Calculated properties

Experiment gives BaCO3 (witherite, Pnma) a formation enthalpy of -1216.3 kJ/mol, or -2.5212 eV/atom (298 K). BaCO3 (R3m, no. 160) was studied in DFT (PBE), where its formation energy equals -2.27 eV per atom.